DFT results

Task: estimate the HISS result for a (100)-oriented surface of V-W-Mo compound V3W2Mo3 (Immm) (4.6 Å film).
Answer: calculated bandgap 0.00 eV

Task: estimate the r²SCAN result for a (110) thin film of Ti-Ru compound Ti5Ru3 (about 9 Å thick, with Fe for the outermost Ru).
Answer: electron work function 4.17 eV

Q: What does PBEsol give for a (001)-oriented surface of nickel gold silicide Ni4Au2Si7 (C2/m) (7.5 Å film)?
A: The DOS near EF (about ±0.2 eV) is 0.467 states/eV per atom.

Q: What does LDA give for the V_Cd^× defect (site 1 of 4) in ZnCd4S4Te (Cm) (30-atom cell, from the pure elements) (remark: doubtful: it includes the strain energy of another functional's geometry)?
A: The formation energy E_f is 2.90 eV.

Q: What does DD-PBE0 give for the Nb_Zn defect in zinc telluride (P6_422) (1 in 12)?
A: The calculated width of the largest electronic gap close to EF is 0.661 eV, the calculated ε(lowest unoccupied) − ε(highest occupied) is 0.661 eV, the total magnetic moment per cell is 3 μ_B and the maximum site-projected spin moment is 2.035 μ_B.
Experiment gives undoped ZnTe (cubic, F-43m) a band gap of 2.2 eV (298 K).

Q: What does r2SCAN+D3(BJ)+SOC give for a sheet of Bi3InSb2Te9 (Cm) (2 layers)?
A: The calculated bandgap is 0.28 eV.

Q: What does r²SCAN give for the (010) surface of In3Ga2As4Sb (Cm) (6.4 Å film)?
A: The E_vac − E_CBM is 4.50 eV.

Task: estimate the WC result for lithium borocarbide (P-6m2).
Answer: DOS near EF (about ±0.4 eV) 0.056 states/eV per atom

Q: What does r²SCAN give for a (010)-oriented surface of iron silver sulfide Fe2AgS3 (P2_1/c) (9.2 Å film) (remark: doubtful)?
A: The electron work function is 5.42 eV.

Task: estimate the HSE06 result for the Au_Ge defect in palladium nickel germanide PdNiGe (P4/nmm) (1 in 8).
Answer: DOS near EF (about ±0.4 eV) 0.238 states/eV per atom

Q: What does PBEsol give for the Ga_Fe defect (next to 4 Fe, 3 Ni and 5 Pt) in Fe-Pt-Ni compound Fe5Pt4Ni4 (P-1) (1 in 10)?
A: The DOS near EF (about ±0.4 eV) is 1.036 states/eV per atom, the degree of spin polarisation around EF is -43.63 %, the total magnetic moment per cell is 32.22 μ_B and the maximum site-projected spin moment is 2.849 μ_B.

Q: What does PBEsol give for a (100)-oriented surface of magnesium mercury telluride MgHg2Te3 (Cmc2_1) (20.6 Å film)?
A: The ionization potential (IP) is 5.23 eV.

Task: estimate the PET-OMat-S (machine-learned potential) result for RbK2TiCl6 (R-3).
Answer: elastic stiffness coefficient c44 5.99 GPa, largest normal-mode wavenumber at the simulation cell's Brillouin-zone center 269.1 cm⁻¹, alloy formation enthalpy from the R-3 parent compounds K3TiCl6 and Rb3TiCl6 5.490 meV atom⁻¹, ν (Hill average) 0.328, longitudinal sound velocity vl (polycrystalline) 3.304 km/s and transverse sound velocity vt of the polycrystalline aggregate 1.671 km/s

Q: What does PBEsol give for the Sn_V defect in nickel vanadium oxide NiVO4 (Imma) (1 in 6) (remark: doubtful: the moment doesn't fit the electron count, so bands are partly filled on this k-mesh)?
A: The DOS near EF (about ±0.4 eV) is 0.442 states/eV per atom, the degree of spin polarisation around EF is 9.13 %, the total magnetic moment per cell is 1.341 μ_B and the maximum site-projected spin moment is 0.332 μ_B.

Task: estimate the LDA result for W3NbS7Te (P3m1).
Answer: DOS near EF (about ±0.4 eV) 0.213 states/eV per atom

Q: What does PBEsol give for the iridium lead germanide Ir4Pb3Ge (Pmm2)?
A: The formation energy is 0.17 eV atom⁻¹.

Q: What does PBEsol give for a (110) thin film of Mn-Fe-Pd-Ni compound MnFe2PdNi2 (about 7 Å thick (on the ordered crystal's own axes))?
A: The lattice parameter along the a axis is 3.689 Å, the unit-cell edge length b is 10.49 Å, the average nearest-neighbor distance is 2.433 Å and the thickness between the outermost atoms is 5.965 Å.

Q: What does r²SCAN give for the B_i^× defect in hafnium zirconium titanium silicide HfZr4TiSi4 (P4/m) (30-atom cell, from the pure elements)?
A: The formation energy E_f is -0.80 eV.

Task: estimate the rVV10 result for the F_O defect in BaP2O4H4 (Ccce) (1 in 16).
Answer: energy of substitution 1.53 eV

Q: What does SOGGA give for the indium gallium aluminum nitride In4GaAlN6 (R3)?
A: The calculated width of the largest electronic gap close to EF is 0.359 eV and the calculated ε(lowest unoccupied) − ε(highest occupied) is 0.359 eV.

Task: estimate the rVV10 result for GaInSTe (P-3m1).
Answer: formation energy -0.38 eV atom⁻¹

Q: What does r2SCAN+SOC give for the V_As^× defect (site 4 of 4) in Ga6NAs4Sb (Cm) (36-atom cell, from the pure elements) (remark: doubtful: it includes the strain energy of another functional's geometry)?
A: The formation energy E_f is 2.74 eV.

Q: What does PBEsol give for the cadmium tin telluride CdSn3Te4 (Pm-3m) (remark: doubtful)?
A: The DOS near EF (about ±0.4 eV) is 0.187 states/eV per atom.

Q: What does LDA give for a (0001) thin film of Fe-Co compound Fe2Co3 (about 10 Å thick ({111} on the underlying cubic axes), with Mn for the outermost Fe)?
A: The net magnetic moment μ is 0.31 μB per atom.